{"formula": "HfSnSSe3", "sg": "Cm", "xc": "r2SCAN+D3(BJ)", "theoretical Eg [eV]": 0.93}
{"formula": "V-Mo compound V3Mo5", "sg": "P4/mmm", "case": "(001) biaxial strain, ε = -1%", "xc": "HSE06", "theoretical Eg [eV]": 0.00}
{"formula": "Ga3PAsSb", "sg": "P3m1", "case": "fixed In3PAsSb cell", "xc": "r²SCAN", "theoretical Eg [eV]": 0.00}
{"formula": "Ti-Ir-Ni-Al compound Ti3Ir2NiAl3", "sg": "P-62m", "xc": "WC", "theoretical Eg [eV]": 0.00}
{"formula": "Bi3YS4Se2", "sg": "Pm", "xc": "HSE06+D3(BJ)", "theoretical Eg [eV]": 1.56}
{"formula": "GeSi7", "sg": "Pmm2", "case": "+3% uniaxial strain along [001]", "xc": "HSE06", "theoretical Eg [eV]": 0.96}
{"formula": "Cu3SbS2Te2", "sg": "Cmm2", "xc": "r²SCAN", "theoretical Eg [eV]": 0.00}
{"formula": "cadmium tetraphosphide (CdP4)", "sg": "P21/c", "lab value": "optical gap = 1.0 eV (monoclinic, polycrystal, 300 K, optical absorption edge)", "xc": "HSE06", "theoretical Eg [eV]": 1.06}